Computed values

compound & symmetry & system & theory & remark & result & experiment \\
\hline
Sc₃Rh₂In₃ & #189 & - & TM & - & energy of formation -0.68 eV per atom & - \\
Mn₃Zn₂Al & #65 & - & r2SCAN & - & net moment 1.61 μB per atom & - \\
ScZnGaAl & #47 & - & MACE-MPA-0 (machine-learned potential) & - & bulk modulus 87 GPa & - \\
TaCo₃Al₂ & #123 & - & TM & - & volume 12.1 Å³ per atom & - \\
VSb₂ (vanadium diantimonide) & #140 & on the lattice of FeSb2 & HISS & - & lowest optical phonon at the zone centre (negative if imaginary) 89.27 cm⁻¹ & - \\
Mo2Ru4IrAl & R-3m & - & r2SCAN & - & volume 14.2 Å³ per atom & - \\
cubic BaF2 & Fm-3m & started as fluorite & r2SCAN & - & calculated band gap 7.41 eV & band gap = 10.59 eV \\
YScIn2N4 & P4mm & - & HSE06 & - & calculated band gap 1.61 eV & - \\
rock-salt tin monophosphide & - & - & LDA & doubtful & density of states within about 0.4 eV of the Fermi level 0.327 states/eV per atom & - \\
Zr₄ZnSnC₂ & #187 & - & MACE-MPA-0 (machine-learned potential) & - & volume 17.6 Å³ per atom & - \\
AgIn₂ & #166 & - & PET-MAD-S 1.6 (machine-learned potential) & doubtful: it relaxed to a cell whose proportions differ from the given one's by over 8% & energy of formation 0.04 eV per atom & - \\
LiTaO₂ & #194 & - & PET-OMat-S+D3(BJ) (machine-learned potential) & - & bulk modulus 158 GPa & - \\
ordered Mg₀.₄Cd₀.₂Hg₀.₂Zn₀.₂Se & #8 & - & SevenNet-l3i5 (machine-learned potential) & without LO-TO splitting & top optical phonon 279 cm⁻¹ & - \\
L12 Fe3Ga & Pm-3m & - & r2SCAN & without LO-TO splitting & top optical phonon 309 cm⁻¹ & - \\
BaAs₂B₂O₇ & #155 & - & SevenNet-l3i5+D3(BJ) (machine-learned potential) & - & volume 12.9 Å³ per atom & - \\
ordered GaTe₀.₂₅S₀.₇₅ & #156 & -2.25% biaxial strain in the (0001) plane & PET-MAD-S 1.6+D3(BJ) (machine-learned potential) & - & volume 22.7 Å³ per atom & - \\